First-principles data

- ordered V₆Mo₀.₅W₀.₅Mn (space group I4/mmm): HSE06 theoretical band gap 0.00 eV
- Mo₃Se₄ (space group R3̄), substitutional Cd impurity at the Mo site, 1 of 12 replaced: HSE06 (remark: doubtful: the cell isn't fully relaxed) theoretical widest gap near the Fermi level 0.286 eV, theoretical gap between filled and empty levels 0.211 eV [lab value: undoped Mo3Se4 (Chevrel phase, R-3): band gap = 0 eV (a metal, no gap)]
- ordered K₀.₅Na₀.₅CuTe (space group P3̄m1), substitutional Bi impurity at the Te site, 1 of 8 replaced: BEEF-vdW substitution energy 1.70 eV
- La2Cu4AlSn3 (space group C222), Ga substituting for Sn (4-fold site), 1 in 9: PBEsol substitution energy 0.11 eV
- Cs₄Cu₃AgO₄ (space group Fmm2): MACE-MPA-0 (machine-learned potential) volume 26.3 Å³ per atom
- (010)-oriented Ba₃Ga₂Ge₂ surface (space group Immm), 10.0 Å thick film: r2SCAN surface energy 0.81 J/m²
- Sb2Te2O7 (space group C2/m): G0W0+BSE binding energy of the lowest direct exciton 0.535 eV, refractive index at 589 nm with excitons 2.170
- BaCa3Ge2 (space group Pmc21), (110) surface, 8.6 Å film: TM (remark: doubtful: it includes the strain energy of another functional's geometry) surface energy 0.78 J/m²
- MgLa2NbO6 (space group R-3), (11-20) surface, 11.4 Å film: PBEsol ionization potential 3.38 eV
- K2PbHfSe4 (space group P2/m), neutral K-on-Pb antisite, 32-atom cell: SCAN+rVV10 (remark: doubtful) net spin moment of the cell 0.497 μB, largest spin moment on one atom 0.035 μB
- La5Zn4Al (space group P4/mmm): HSE06 (remark: doubtful: it includes the strain energy of another functional's geometry) formation energy -0.35 eV per atom
- Sc3Rh7P4 (space group C2/m), neutral P vacancy (5-fold site), 28-atom cell, from the pure elements: vdW-DF-C09 (remark: doubtful: it includes the strain energy of another functional's geometry) formation energy 3.66 eV